DFT results

compound  symmetry  system  functional  remark  result
polar Pca2₁ ZrO2 with cation-site Nb and anion-site N fractions of 12.5% and 6.25% respectively  -  stress-free, one quasi-random Zr28Nb4O60N4 cell  r2SCAN meta-GGA  not checked against measurements  one third of the trace of the optical dielectric tensor 5.47
α-quartz SiO2  P3_221  N_O–Li_i complex, charge +1, C1 symmetry, local vibrational mode: the only one, in a phonon gap  r2SCAN meta-GGA  -  squared amplitude of the normalized mass-weighted eigenvector on an O atom close to the defect 0.37; proportion of the vibrational mode's kinetic energy localised on the nitrogen of the defect 0.31; squared amplitude of the normalized mass-weighted eigenvector on a Si atom 1.72 Å from the defect N 0.11; squared amplitude of the normalized mass-weighted eigenvector on a Si atom 1.73 Å from the defect N 0.04; angle between the c axis and the displacement of the defect N atom 54 °
OH-terminated m-HfO2(-111) (terminal OH: 2.3 nm⁻², bridging OH: 2.3 nm⁻²)  -  O atom (bonded to Mo) of intact adsorbed MoOCl4, coverage 0.76 per nm²  r2SCAN on r2SCAN+rVV10 geometries  partly dissociated, with a bond stretched by over 18%; a bond of the surface opens; less sure, as electrons probably drifted into a level that the hole pulls down  Bader charge on O in the core-hole state, including the charge of the hole -0.51 e; screening electrons gained by the adsorbate with the core hole (Bader count, which overstates charge transfer) 0.33
α-Al2O3(0001), hydroxylated, 15.3 bridging OH groups/nm²  -  reaction O-H* + CoCp2 → O-Co(C5H5)* + CpH (first ligand exchange), 1.37 nm² cell  r2SCAN+rVV10  not checked against measurements; its electronic state is in doubt  reaction energy after desorption of the gaseous product, relative to the separated reactants 0.70 eV; energy of the separated products relative to the separated reactants, at the best site found 0.38 eV
elementary step SiCl3CH3* + * → CH3* + SiCl3* on Si-terminated Mo3Si(110)  -  -  optB88-vdW//rev-vdW-DF2  not checked against measurements  reaction energy E_rxn, non-interacting separate adsorbates -0.64 eV
NbBr5* + Si* -> NbBr4* + SiBr* step on the Si-terminated NbSi2(10-12) slab  -  -  r2SCAN+rVV10//rev-vdW-DF2  this method puts whole depositions too far uphill  reaction energy E_rxn, non-interacting separate adsorbates -0.91 eV
IrSi  Pnma  isolated 0.83 nm thick (100) slab, 9 atomic layers, both faces Si-terminated and cut 1.00 Å above the next Ir layer  PBEsol on rescaled r2SCAN geometries  not checked against measurements  energy per atom relative to the bulk crystal at 0 K 0.601 eV atom⁻¹; excess energy per unit nominal surface area at 0 K 2.85 J m⁻²
gas-phase dissociative electron attachment e⁻ + MgCp(NHMe) → MgCp + NHMe⁻  -  -  PBE0-D3(BJ)//ωB97X-D3(BJ)  not checked against measurements  thermochemical threshold Eth(0 K) 2.67 eV